DFT results

VW3O8 (vanadium tungsten oxide) (space group Pmmm, orthorhombic) by r²SCAN → formation energy per atom -2.18 eV per atom
intermetallic CoPt4Ni2Cu (space group P4mm, tetragonal) by optB86b-vdW → net magnetic moment μ 0.55 μ_B/atom